Ru(EtCp)2 adsorbed on β-Si3N4(0001) with 6.0 NH2 and 6.0 NH per nm², intact molecule, surface coverage 0.67 nm^-2; r2SCAN+rVV10 (remark: not checked against measurements); adsorption energy, defined as E(adsorbate/surface) − E(surface) − E(free adsorbate): -0.78 eV
Al at the Σ3 (112)[1-10] symmetric tilt grain boundary (coherent twin) in bcc Mo, substituting for Mo, 8.22 solute atoms per nm²; r2SCAN + Landauer transport (remark: this method missed its lab check on pure metals' clean boundaries; the solute hardly binds there; the solute's site lies off the boundary plane; may not be converged); additional specific resistance due to the solute: 0.443 fΩ m²; areal resistance: 1.10 fΩ m²; average electron reflection coefficient: 57.0 %; Landauer conductance per unit cross-sectional area: 0.5161 ×10¹⁵ S/m²
gas-phase ion-pair formation e⁻ + SnH(OMe)3 → Sn(OMe)3⁺ + H⁻ + e⁻; PBE0-D3(BJ)//ωB97X-D3(BJ) (remark: not checked against measurements); 0 K thermochemical threshold energy: 9.86 eV
gas-phase dissociative electron attachment e⁻ + tBu-dad → (CH3)3CNCHCNC(CH3)3 + H⁻, parent molecule: 1,4-di-tert-butyl-1,4-diazabutadiene; PBE0-D3(BJ)//ωB97X-D3(BJ) (remark: not checked against measurements); 0 K thermochemical threshold energy: 3.21 eV